DFT results

compound & space group & case & observed & method & result \\
\hline
BS$_3$Sc & C2/m, No. 12 & - & - & r²SCAN & total (electronic + ionic) dielectric constant 16 \\
Ba4TeO3 & Pm-3m & - & - & HSE & electron effective mass m* 0.45 m_0 \\
Ag$_2$CdGeS$_4$ & I$\bar{4}$, No. 82 & - & Ag2CdGeS4 (orthorhombic): density 4.8334 g/cm³ (calculated from X-ray cell) & r²SCAN & density 4.762 g/cm^3; mean nearest-neighbor separation 2.354 Å; a-axis length 5.796 Å; c-axis lattice parameter 10.98 Å; average distance from the Cd site to its 4 nearest neighbors 2.539 Å \\
AsClSe & C2/m, No. 12 & at 1 GPa & - & rVV10 & a-axis length 12.29 Å; lattice parameter b 3.763 Å; c-axis lattice parameter 6.511 Å; density 4.273 g/cm^3; mean nearest-neighbor separation 2.656 Å; minimum first-shell coordination distance d$_{min}$ of Se 2.587 Å \\